Computed values

When ordered Si<sub>0.5</sub>Ge<sub>0.5</sub>O<sub>2</sub> (I-4m2, #119) is calculated with PBE, the crystal density is 4.597 g/cm³, the nearest-neighbor distance averaged over all atoms is 1.814 Å, the lattice parameter along the a axis is 3.651 Å, the cell length c is 8.930 Å and the average distance from the Si site to its 6 nearest neighbors is 1.824 Å.
When ordered Sn<sub>1.5</sub>Ge<sub>1.5</sub>N<sub>4</sub> (Pm, #6) (-1.5% biaxial strain in the (001) plane) is calculated with PBEsol (remark: doubtful), the harmonic mean of the directional hole effective masses is 1.839 m0.